DFT results

* initial complex formed between Ti(CH3)Cl3 and N2H4 in the gas phase before protolytic cleavage to Ti(NH2NH)Cl3 and CH4, multiplicity = 1: ωB97X-D3(BJ) r_Ti–C (bond cleaved in the reaction) 2.04 Å, Mayer bond order of the Ti–C bond broken in the reaction 1.19, r_H–N (bond cleaved in the reaction) 1.02 Å, Mayer bond order of the H–N bond broken in the reaction 0.95, distance between the Ti and N atoms that become bonded in the reaction 2.28 Å, Mayer bond index of the Ti-N bond that the reaction creates 0.42
* an intermediate of the gas-phase ligand exchange Mo(CH2CHCH2)Cp(CO)2 + TiCl4 → MoCpCl(CO)2 + Ti(CH2CHCH2)Cl3, singlet, with both the old and the new bonds: ωB97X-D3(BJ) distance between the Ti and C atoms that become bonded in the reaction 2.16 Å, Mayer bond index of the Ti-C bond that the reaction creates 1.02